DFT results

- H2* → 2 H* on I-precovered Mo(321) (6.3 I/nm²), 1.11 nm² cell: harmonic transition-state theory on RPBE//rev-vdW-DF2 (remark: getting through the layer probably has a higher barrier; the saddle is mainly another motion than the bond's breaking) log10 of the reverse rate constant in s⁻¹ at 300 °C, per site at unit coverages 3.0, log10 of the unblocked reaction probability per gas-surface encounter at 300 °C (no blocking by the layer) -4.5
- 4H-SiC (P6_3mc), scandium-for-carbon substitution (ScC), 4H polytype, hexagonal (h) C site, charge +3, 2 unpaired electrons, Sc relaxed off the site, like an interstitial beside a vacancy, no free-carrier scattering, 1e20 defects/cm³, averaged over directions: HSE06 (partly with r²SCAN force constants) + T-matrix and Boltzmann transport (remark: the same calculation in r2SCAN missed its lab check on dopants that give free carriers; the defect's scattering is probably a little low; leaves out scattering by the defect's spin or reorientation; from a small supercell, whose images affect the defect strongly) phonon thermal conductivity at 200 K 241 W/m·K, phonon thermal conductivity at 400 K 111 W/m·K, phonon thermal conductivity at 600 K 78.4 W/m·K
- amorphous InGaZnO4 (cooled at 3 K/ps), O atom (neighbours Ga at 1.96 Å (which has 5 O), Zn at 2.04 Å (4 O), In at 2.09 Å (5 O), In at 2.47 Å (6 O)), defect-free, quenched sample 6, 1 eV broadening, energy scale calibrated to ZnO's measured peak: r²SCAN with a full core hole (remark: not checked against measurements; a learned potential made the glass) cross section at the 1st of 2 maxima in the O K-edge NEXAFS spectrum 1.18 Mb, O K-edge XAS peak cross-section (peak 2 of 2) 0.79 Mb
- a-InGaO (In:Ga = 1:2), In atom (neighbours O at 2.10, 2.12, 2.15 and 2.34 Å; H at 1.83 Å; nearest metal Ga at 3.02 Å; 1.83 Å from the defect) at an O vacancy with one H 2.4 Å away (charge 0; as H on metal; the missing O was bonded to 2 In and 1 Ga; the metals nearest to the vacant site are Ga at 1.7 Å, In at 2.0 Å, In at 2.6 Å, In at 3.1 Å and Ga at 3.5 Å): DFT-r2SCAN (remark: not checked against measurements; a learned potential made the glass; this method's Ga and In couplings were 30 to 70% too small in two measured radicals; the isotropic part lacks core polarization; this form is never the stable one in HSE06) ¹¹⁵In isotropic hyperfine coupling constant 77.0 MHz, ¹¹⁵In A-tensor principal value (smallest by absolute value) 68.0 MHz, A_mid(¹¹⁵In) (hyperfine principal value of intermediate magnitude) 70.0 MHz, largest-magnitude eigenvalue of the In-115 hyperfine matrix 94.0 MHz
- Ru (P6_3/mmc), randomly distributed W_Ru substitutional defects, 3.1 per 100 lattice sites, atoms at rest, averaged over directions: LDA + Kubo-Greenwood on PBEsol geometries residual resistivity ρ0 4.4 μΩ-cm, specific residual resistivity of the defects ρ0/c 1.4 μΩ cm per % of sites
- clean (110) facet of RuAl, ordered monolayer of the thiol C12H10S (R-SH → RS* + ½ H2, R = biphenyl-4-yl), 3.19 molecules per nm², 2 per cell: BEEF-vdW on rev-vdW-DF2 geometries (remark: this kind of calculation missed its lab check; r2SCAN+rVV10's magnetism here may be an artefact; such changes were mostly too negative; a ring has leant over, and binds through its carbons) work function shift relative to the uncoated surface -1.03 eV
- alpha-Al2O3, vacancy–gallium complex (VAl–GaAl), charge 0, spin 3/2, about C1 symmetry, nucleus: O with 3 Al at 1.86 to 1.93 Å, 3.28 Å from the atom with the most spin: r²SCAN on HSE06 geometries (remark: a state with opposed spins is lower; the ground state is unsure; in a test radical the isotropic part was over 25% off the all-electron value) ¹⁷O isotropic hyperfine coupling constant -29.6 MHz, anisotropic part b of the ¹⁷O hyperfine interaction (A∥ = a_iso + 2b) -36.6 MHz
- monoclinic HfO2(010) between TiN(001) electrodes with 7.5 more O per nm², H on O's site (2.0 Å into the monoclinic HfO2(010) from the electrode's outer plane; nearest its centre are H at 0.0 Å, O at 1.0 Å and O at 1.5 Å) in a stack: PBEsol on r²SCAN geometries (remark: atoms' shifts narrowly missed their lab check; one small model of the interface; includes a wider rearrangement of the stack; atoms move off their sites) O 1s ΔBE due to the defect (initial state, single atom, r = 2.8 Å from the defect centre) -0.07 eV, Hf 4f ΔBE due to the defect (initial state, single atom, r = 2.9 Å from the defect centre) 0.05 eV, Hf 4f ΔBE due to the defect (initial state, single atom, r = 3.0 Å from the defect centre) 0.24 eV, N 1s ΔBE due to the defect (initial state, single atom, r = 3.0 Å from the defect centre) 0.22 eV, Hf 4f ΔBE due to the defect (initial state, single atom, r = 3.1 Å from the defect centre) -0.12 eV, O 1s ΔBE due to the defect (initial state, single atom, r = 3.1 Å from the defect centre) -0.01 eV
- ZnO, nitrogen–copper complex (NO–CuZn), charge +3, spin 1/2, about Cs symmetry, nucleus: O with 1 Cu at 1.81 Å and 3 Zn at 1.96 to 2.02 Å, 2.84 Å from the atom with the most spin, mean of 2 alike: r²SCAN on HSE06 geometries (remark: may be spin-contaminated; in a test radical the isotropic part was over 25% off the all-electron value) ¹⁷O isotropic hyperfine coupling constant -0.45 MHz, anisotropic part b of the ¹⁷O hyperfine interaction (A∥ = a_iso + 2b) 4.59 MHz
- Al(100) surface carrying 3.1 adsorbed iodine atoms per nm², with no termination before adsorption, 1.27 nm² cell: r²SCAN+rVV10 (remark: a rebuilt layer, which a real surface needn't reach) total number of ruptured back bonds in the cell 13
- SiClF2CH3 + HF → SiClF3 + CH4 (gas-phase protonolysis): r²SCAN-D4//ωB97X-D3(BJ) (remark: the same calculation in ωB97M-V missed its lab check on activation energies) enthalpy barrier at 298 K with respect to the free reactants on the singlet potential energy surface 128.0 kJ/mol
- amorphous In-Ga-Zn oxide (In:Ga:Zn = 1:4:1), In atom (bonded to 5 O; 3.98 Å from the defect) at an O vacancy (charge +2; the missing O was bonded to 1 In and 2 Ga; nearest metals Ga at 2.6 Å, In at 2.6 Å, Ga at 2.8 Å, Ga at 3.0 Å and Ga at 3.2 Å): HSE06 on r²SCAN geometries (remark: such values missed their lab check, which had only other elements; a learned potential made the glass; the sign means little, as η is near 1) ¹¹⁵In NQCC (C_Q) 71 MHz